First-principles data

VW4Mo2 (No. 2) by DFT (r2SCAN) -> reflectivity (450 nm) 55 %, reflectivity (550 nm) 56 %, reflectivity (633 nm) 59 %, reflectivity (650 nm) 59 %
CoNi (No. 51) by DFT (r2SCAN) -> reflectivity (450 nm) 67 %, reflectivity (550 nm) 70 %, reflectivity (633 nm) 71 %, reflectivity (650 nm) 71 %
La3Ni2Al7 (No. 166) by DFT (r2SCAN) -> reflectivity (450 nm) 59 %, reflectivity (550 nm) 60 %, reflectivity (633 nm) 58 %, reflectivity (650 nm) 58 %
CaAgGe (Imm2) by DFT (r2SCAN) -> reflectivity (450 nm) 58 %, reflectivity (550 nm) 53 %, reflectivity (633 nm) 47 %, reflectivity (650 nm) 46 %
Y3RhZn8 (R3m) by DFT (r2SCAN) -> reflectivity (450 nm) 50 %, reflectivity (550 nm) 55 %, reflectivity (633 nm) 55 %, reflectivity (650 nm) 55 %
CaLa2Pd4As4 (No. 47) by DFT (r2SCAN) -> reflectivity (450 nm) 44 %, reflectivity (550 nm) 40 %, reflectivity (633 nm) 40 %, reflectivity (650 nm) 41 %
Y3CuGa2Al3 (No. 189) by DFT (r2SCAN) -> reflectivity (450 nm) 52 %, reflectivity (550 nm) 52 %, reflectivity (633 nm) 54 %, reflectivity (650 nm) 54 %
TaCrSi4 (No. 12) by DFT (r2SCAN) -> reflectivity (450 nm) 47 %, reflectivity (550 nm) 50 %, reflectivity (633 nm) 47 %, reflectivity (650 nm) 46 %
KYCuSe3 (No. 11) by r2SCAN+rVV10 -> reflectivity (450 nm) 18 %, reflectivity (550 nm) 12 %, reflectivity (633 nm) 14 %, reflectivity (650 nm) 15 %
Ca2In8Bi (No. 123) by DFT (r2SCAN) -> reflectivity (450 nm) 73 %, reflectivity (550 nm) 75 %, reflectivity (633 nm) 77 %, reflectivity (650 nm) 77 %
Hf8C4N3 (No. 12) by DFT (r2SCAN) -> reflectivity (450 nm) 36 %, reflectivity (550 nm) 46 %, reflectivity (633 nm) 49 %, reflectivity (650 nm) 49 %
Y6P5Se (No. 12) by DFT (r2SCAN) -> reflectivity (450 nm) 34 %, reflectivity (550 nm) 34 %, reflectivity (633 nm) 33 %, reflectivity (650 nm) 33 %
Ca4MgB3N6 (No. 229) by DFT (r2SCAN) -> reflectivity (450 nm) 11 %, reflectivity (550 nm) 8 %, reflectivity (633 nm) 5 %, reflectivity (650 nm) 4 %
Sc5PdGa2 (No. 140) by DFT (r2SCAN) -> reflectivity (450 nm) 36 %, reflectivity (550 nm) 49 %, reflectivity (633 nm) 58 %, reflectivity (650 nm) 58 %
MgHfRh2 (No. 123) by DFT (r2SCAN) -> reflectivity (450 nm) 50 %, reflectivity (550 nm) 51 %, reflectivity (633 nm) 54 %, reflectivity (650 nm) 55 %
Pt3Bi2Se2 (No. 199) by DFT (r2SCAN) -> reflectivity (450 nm) 46 %, reflectivity (550 nm) 51 %, reflectivity (633 nm) 49 %, reflectivity (650 nm) 49 %
CaCd2 (Imma) by DFT (r2SCAN) -> reflectivity (450 nm) 62 %, reflectivity (550 nm) 68 %, reflectivity (633 nm) 70 %, reflectivity (650 nm) 71 %
Pt3Zn2Al (No. 164) by DFT (r2SCAN) -> reflectivity (450 nm) 38 %, reflectivity (550 nm) 52 %, reflectivity (633 nm) 64 %, reflectivity (650 nm) 66 %
Sc2Zr2Ag (No. 139) by DFT (r2SCAN) -> reflectivity (450 nm) 52 %, reflectivity (550 nm) 53 %, reflectivity (633 nm) 60 %, reflectivity (650 nm) 61 %
LaMgIn5 (P4/mmm) by DFT (r2SCAN) -> reflectivity (450 nm) 64 %, reflectivity (550 nm) 71 %, reflectivity (633 nm) 74 %, reflectivity (650 nm) 75 %
La3Ag4Zn2 (No. 12) by DFT (r2SCAN) -> reflectivity (450 nm) 53 %, reflectivity (550 nm) 64 %, reflectivity (633 nm) 73 %, reflectivity (650 nm) 73 %
Cu6ZnO8 (Fm-3m) by DFT (r2SCAN) -> reflectivity (450 nm) 32 %, reflectivity (550 nm) 28 %, reflectivity (633 nm) 26 %, reflectivity (650 nm) 27 %
CaNiSb (Pnma) by DFT (r2SCAN) -> reflectivity (450 nm) 37 %, reflectivity (550 nm) 42 %, reflectivity (633 nm) 33 %, reflectivity (650 nm) 32 %
RhCu3Ga3 (No. 176) by DFT (r2SCAN) -> reflectivity (450 nm) 51 %, reflectivity (550 nm) 47 %, reflectivity (633 nm) 55 %, reflectivity (650 nm) 56 %